HgAg2GeS3Te (Cm, #8), -1.5% biaxial strain in the (001) plane by evGW0@r²SCAN -> calculated minimum vertical band gap 0.837 eV